B11 TiAu, In substituting for Ti (In_Ti), 1/16 substitution
functional: vdW-DF-C09
density of states within about 0.4 eV of the Fermi level: 0.651 states/eV per atom

Zr₂Ir₂NiCuAl₂ (space group P-4m2, #115), neutral Ni antisite on the Al site (Ni_Al), simulation box of 32 atoms
functional: HSE06
density of states within about 0.4 eV of the Fermi level: 0.504 states/eV per atom

Sc3P (space group Pnma)
functional: LDA
density of states within about 0.4 eV of the Fermi level: 1.147 states/eV per atom

Mn₆IrCo (space group P-6m2, #187)
functional: PBEsol
density of states within about 0.4 eV of the Fermi level: 1.085 states/eV per atom

IrCoNi₂Al₄ (space group R-3m, #166), neutral Ir-site vacancy (V_Ir), simulation box of 32 atoms
functional: PBEsol
density of states within about 0.4 eV of the Fermi level: 0.491 states/eV per atom
spin polarisation near the Fermi level: -5.72 %
net spin moment of the cell: 2.22 μB
largest spin moment on one atom: 0.468 μB

Y₃Ru₂Al₉ (space group Immm, #71), Ge substituting for Al (Ge_Al) (8-fold site), 1/18 substitution
functional: r2SCAN
density of states within about 0.4 eV of the Fermi level: 0.376 states/eV per atom

Zr₄ZnGaC₂ (space group P-6m2, #187), Ta substituting for Zr (Ta_Zr) (site 1 of 2), 1/16 substitution
functional: HSE06
density of states within about 0.4 eV of the Fermi level: 0.398 states/eV per atom

delta-Al₃Ni₂, Sn substituting for Al (Sn_Al) (11-fold site), 1/18 substitution
functional: LDA
density of states within about 0.4 eV of the Fermi level: 0.275 states/eV per atom